DFT (r2SCAN) gives an O atom (bonded to 1 In, 1 Ga and 2 Zn at 1.88 to 2.45 Å) in amorphous InGaZnO4 (defect-free, quenched sample 3) (remark: such values missed their lab check; a learned potential made the glass) a quadrupole coupling C_Q of ¹⁷O of 1.84 MHz and a field-gradient asymmetry η of 0.30.